compound, space group, functional, remark, result, observed
NbI4 (niobium(IV) iodide), C2/m, r2SCAN+D4, -, D_calc 5.36 g/cm³; energy above the convex hull of competing phases -6 meV atom⁻¹, NbI4 (Cmc21): density = 5.6 g/cm³
Al2Fe3CoO8, C2221, r2SCAN+U, -, D_calc 4.74 g/cm³; energy above the convex hull of competing phases 17 meV atom⁻¹, -
Zr2FeAl3, Pmna, PBE, -, formation energy -0.49 eV per atom, -
WCsNF4, P4cc, r²SCAN, -, total magnetic moment per atom 0.00 μB per atom, -
AgBS3, Pna21, r²SCAN, -, D_calc 3.87 g/cm³; energy above the convex hull of competing phases 8 meV atom⁻¹; cohesive energy per atom 3.89 eV per atom, -
YbMgSn, P-62m, r²SCAN, -, bulk modulus 49 GPa, -
Ni9O8F2, R-3m, r2SCAN+U, -, volume per atom 9.6 Å3/atom, -
La2Ca3N3, I4/mmm, HSE06, -, D_calc 4.07 g/cm³, -
TaGaO3, R3m, r²SCAN, -, volume per atom 12.8 Å3/atom, -
ordered Sr0.75Ca0.25VO3, I4/mmm, r²SCAN, -, D_calc 5.20 g/cm³; energy above the convex hull of competing phases 11 meV atom⁻¹; cohesive energy per atom 6.04 eV per atom; total density of states (TDOS) at EF 0.30 per eV per atom, -
GaMn2KO6, Cmcm, r2SCAN+U, -, calculated band gap 2.64 eV, -
Rb3RhO4, I4/mmm, r²SCAN, the magnetic order is undecided, maximum local moment m_max 0.76 μ_B; magnetization 0.00 T; energetic preference for ferromagnetism over the lowest-lying alternative ordering -1 meV per magnetic atom, -
TlNa5O4, P21212, r²SCAN, -, total magnetic moment per atom 0.00 μB per atom, -
RhCo, Pmma, PBEsol, -, volume per atom 12.1 Å3/atom, -
ClO2F (chloryl fluoride), P212121, "diffusion Monte Carlo on cohesion (with LDA's fixed nodes, against r2SCAN+rVV10)", -, DMC correction to E_coh -0.34 eV per atom, -
Ca4YSbAs2, I4/mcm, PBE, -, formation energy -1.04 eV per atom, -